Formula & Theory & Static relative permittivity & experiment \\
\hline
gallium mononitride & r2SCAN meta-GGA & 9.9 & static permittivity 9 (300 K) \\